Calculated properties

| Compound | System | Theory | Remark | Result |
|---|---|---|---|---|
| amorphous In-Zn oxide (In:Zn = 1:2) | Zn atom (bonded to 4 O at 1.95 to 2.07 Å) (the lower in coupling of 2 such), defect-free, quenched sample 6 | LAK on r2SCAN geometries | such values missed their lab check; a learned potential made the glass; the sign means little, as η is near 1 | ⁶⁷Zn NQCC (C_Q) 16.3 MHz |
| polar orthorhombic (Pca21) Hf0.5Zr0.5O2 with Sr on 6.25% of the cation sites and compensating vacancies on 3.12% of the O sites | (111) epitaxial film, biaxial strain of 0%, alloy modelled by one Hf15Zr15Sr2O62 SQS, spatially uniform switching where the spacer layers turn polar and the polar layers turn into spacers | DFT (PBEsol) | the same calculation in r2SCAN+rVV10 missed its lab check; real films switch at far lower fields | homogeneous-switching coercive field from the path's steepest slope, forward 5.9 MV/cm; backward intrinsic coercive field (maximum-slope estimate from the switching path) 2.1 MV/cm |